Simulation summary

With LDA, we obtain for a (001)-oriented surface of pyrite-type iron ditelluride (12.4 Å thin film) an electron affinity χ of 4.79 eV.
Calculations on a (11-20)-oriented surface of Mg1 Pb2 S2 Se1 (space group P3m1) (8.1 Å thin film) with WC yield an electron affinity χ of 3.24 eV.
Calculations on a two-dimensional (2D) nanosheet of Al1 Cl1 S1 with mBEEF (remark: doubtful) yield an electron affinity χ of 4.24 eV.
With rev-vdW-DF2, we obtain for a two-dimensional (2D) nanosheet of Ac2 Br2 Si1 (space group P-3m1) (3-layer-thick film) an electron affinity χ of 4.37 eV.
With LDA, we obtain for a two-dimensional (2D) nanosheet of Ga1 In1 Se3 (space group Cmc21) (2-layer-thick film) an electron affinity χ of 5.10 eV.
With LDA, we obtain for the (010) surface of InAl3As3Sb (space group Cm) (10.4 Å film) an electron affinity χ of 4.41 eV.
With r2SCAN, we obtain for a (001)-oriented surface of Br2 Cs1 In1 (space group C2/c) (16.7 Å thin film) an electron affinity χ of 2.01 eV.
Calculations on a (100)-oriented surface of Cu1 Lu1 O3 (space group Pnma) (6.1 Å thin film) with HSE12s+SOC yield an electron affinity χ of 5.16 eV.
Calculations on the (100) surface of KAuO2 (space group Cmcm) (8.7 Å film) with HSE06 yield an electron affinity χ of 1.81 eV.
Calculations on a two-dimensional (2D) nanosheet of Bi4 Sb2 Se1 Te8 (space group Cm) (2-layer-thick film) with rev-vdW-DF2 (remark: doubtful) yield an electron affinity χ of 4.84 eV.
With PBEsol, we obtain for a (100)-oriented surface of Al2 As6 Ga3 In1 (space group C2) (6.1 Å thin film) an electron affinity χ of 4.84 eV.
Calculations on a two-dimensional (2D) nanosheet of scandium oxide bromide (ScOBr) (space group Pmmn) (3-layer-thick film) with SCAN+rVV10 yield an electron affinity χ of 3.83 eV.
With HISS+SOC, we obtain for a (100)-oriented surface of Ag1 Sc1 Sr1 Te3 (space group P21/m) (16.2 Å thin film) an electron affinity χ of 4.35 eV.
With HSE06, we obtain for a (010)-oriented surface of As1 Ba2 O1 P1 Zn2 (space group Cm) (6.1 Å thin film) an electron affinity χ of 2.64 eV.
With WC, we obtain for a (010)-oriented surface of Cu2 Ge1 S2 Se2 Zn1 (space group Pmn21) (13.2 Å thin film) an electron affinity χ of 4.44 eV.
Calculations on a (100)-oriented surface of Ag2 Mg1 Si1 Te4 (space group I-42m) (15.7 Å thin film) with SCAN yield an electron affinity χ of 4.91 eV.
With r2SCAN, we obtain for the (11-20) surface of K2SiH6 (space group P-3m1) (7.9 Å film) an electron affinity χ of 2.11 eV.
Calculations on the (100) surface of AgSbS2 (space group Pnma) (12.4 Å film) with PBEsol yield an electron affinity χ of 4.93 eV.
Calculations on a two-dimensional (2D) nanosheet of Hf3 S1 Se9 Zr2 (space group Cm) (1-layer) with r2SCAN+D3(BJ) yield an electron affinity χ of 5.06 eV.
Calculations on a (11-20) thin film of Hg1 S2 Zn1 (~8 Å thick, indexed on the ordered crystal's axes, outermost S replaced by Se) with HSEsol yield an electron affinity χ of 4.06 eV.
Calculations on a sheet of Hf4SnS10 (space group C2/m) (1 layer) with HSE06+D3 yield an electron affinity χ of 5.21 eV.
With LDA, we obtain for a two-dimensional (2D) nanosheet of Hf2 S4 Se2 Zr1 an electron affinity χ of 5.35 eV.
With r2SCAN, we obtain for a (100)-oriented surface of Al1 N6 Sc4 Y1 (space group C2/m) (14.2 Å thin film) an electron affinity χ of 2.84 eV.
With r2SCAN+D4, we obtain for a (100)-oriented surface of Cl1 K1 O1 Rb2 (space group Cmcm) (8.2 Å thin film) an electron affinity χ of 0.98 eV.